First-principles data

crystal & space group & case & method & result \\
\hline
Re & P63/mmc & Mn migration by the vacancy mechanism, on Re's site, paired with a vacancy of Re & optB86b-vdW on r2SCAN geometries & magnetic moment of Mn (at the transition state) 1.10 μB \\
iridium (Ir) & Fm$\bar{3}$m & solute Mn on the (111) surface, Mn adatom in a terrace hcp hollow of the unreconstructed stepped (332) surface, 12.5 Å terraces separated by close-packed B steps with triangular microfacets, one adatom per 8.1 Å of step & r2SCAN+rVV10 on rescaled PBEsol geometries & magnetic moment of Mn 4.1 μB \\
Ti2AlN & P63/mmc & Mn on Ti's site & RPBE on r2SCAN geometries & magnetic moment of Mn 2.75 μB \\
Ti$_{2}$CN & I4$_{1}$/amd & Mn-on-N substitution, ordered phase of the alloy & PBEsol on r2SCAN geometries & magnetic moment of Mn 0 μB \\
MoP & P-6m2 & Mn migration by the interstitial mechanism & optB86b-vdW on r2SCAN geometries & magnetic moment of Mn (in the lowest state) 0.73 μB \\
V2AlC & P63/mmc & Mn migration by the interstitial mechanism & r²SCAN & magnetic moment of Mn (at the transition state) 2.76 μB; relaxation volume (at the transition state) 14.7 Å³; shortest Mn-Al distance (at the transition state) 2.18 Å; shortest Mn-V distance (at the transition state) 2.58 Å \\